DFT results

Formula & Case & Method & Remark & Result \\
\hline
a-SiO$_2$ (4.1 OH/nm²) & reaction O-H* + AlHMe2 → O-AlHMe* + CH4 (AlHMe2 = hydridodimethylaluminium), 1.45 nm² surface unit cell, gas-phase pressure of 10 Pa & transition-state theory on r²SCAN+rVV10 & this method missed its lab check on sticking probabilities; one patch of a glass that a learned potential made; the slab has a lower form & log10 of the net rate per site in s⁻¹, ignoring competing reactions (150 °C) 4.5; log10 of the net rate per site in s⁻¹, ignoring competing reactions (250 °C) 4.5; log10 of the net rate per site in s⁻¹, ignoring competing reactions (350 °C) 4.4; log10 of the net rate per site in s⁻¹, ignoring competing reactions (450 °C) 4.4 \\
amorphous HfO2 with 6.7 OH per nm² & Hf(NO3)4 adsorbed on a full inhibitor layer of acetic acid (bound by AcOH + OH* → C2H3O2* + H2O; 6.7 per nm²), less one molecule per cell,, 1.19 nm² cell & optB88-vdW//r²SCAN+rVV10 & not checked against measurements; includes a rearrangement of the surface; one patch of a glass that a learned potential made & molecular adsorption energy (negative if bound) -1.63 eV \\
clean TiN(100) surface & reaction Ru(cymene)(chd) → Ru(cymene)* + chd* (Ru(cymene)(chd) = (1,3-cyclohexadiene)(p-cymene)ruthenium) at a full inhibitor layer of acetylacetone (enol) (bound by Hacac → C5H7O2* + ½ H2; 3.4 per nm²), 1.78 nm² surface unit cell, gas-phase pressure of 10 Pa & transition-state theory on optB88-vdW//r²SCAN+rVV10 & not checked against measurements; a surface atom is drawn up, over an unknown barrier; from a constrained structure, not a true saddle; its electronic state is in doubt; the final products' energy is unknown; with estimated vibrations & log10 of the net rate per site in s⁻¹, ignoring competing reactions (150 °C) -74.6; log10 of the net rate per site in s⁻¹, ignoring competing reactions (250 °C) -60.8; log10 of the net rate per site in s⁻¹, ignoring competing reactions (350 °C) -51.4 \\
clean (0001) surface of ruthenium & reaction Al(iBu)3 → C12H26Al* + H* (by C-H scission; Al(iBu)3 = triisobutylaluminium) at a full inhibitor layer of butanethiol (bound by BuSH → C4H9S* + ½ H2; 5.7 per nm²), less one molecule per cell,, 1.57 nm² surface unit cell, gas-phase pressure of 10 Pa & transition-state theory on rev-vdW-DF2//r²SCAN+rVV10 & not checked against measurements; an unconfirmed saddle; with estimated vibrations & Arrhenius activation energy of the reaction from the adsorbed state (250 °C) 0.73 eV; log10 of the rate constant of the reaction from the adsorbed state in s⁻¹ (250 °C) 5.9; log10 of the reverse rate constant in s⁻¹ (250 °C) 11.5; log10 of the reaction probability per collision (250 °C) -8.0 \\
clean (110) surface of tungsten & reaction HfI4 → HfI3* + I* at a full inhibitor layer of aniline (bound by aniline → C6H6N* + ½ H2; 2.7 per nm²), less one molecule per cell,, A = 1.48 nm² per cell & rev-vdW-DF2//r²SCAN+rVV10 & not checked against measurements & transition-state energy (relative to the separated reactants) -1.70 eV; activation barrier (from the adsorbed state) 0.65 eV; shift of the transition-state energy by the inhibitor (inhibited less uninhibited surface, each at its best site) 3.00 eV \\
clean (111) surface of copper & reaction C8H18O3P* + H2O → OctPO3H2 + OH* at a full inhibitor layer of octylphosphonic acid (bound by OctPO3H2 → PC8H18O3* + ½ H2; 5.4 per nm²), A = 1.48 nm² per cell & rev-vdW-DF2//r²SCAN+rVV10 & r2SCAN+rVV10 missed its lab check on layers' densities and losses; other bonds change too & reaction energy (from the separated reactants to the adsorbed products) 0.54 eV; reaction energy (from the separated reactants to the separated products) 1.34 eV; desorption energy of the gaseous product 0.81 eV \\